Simulation summary

WMoSiGe3 (space group Cm), +0.5% uniaxial strain along [100] by HSEsol => density of states within about 0.2 eV of the Fermi level 0.076 states/eV per atom, energy relative to the unstrained cell 0.490 meV/atom, uniaxial stress, positive in tension 2.226 GPa
MgLa2Al (space group Fm-3m), on the lattice of MgY2Al by SG4 => density of states within about 0.2 eV of the Fermi level 0.695 states/eV per atom, mean Fermi velocity 3.699 10⁵ m/s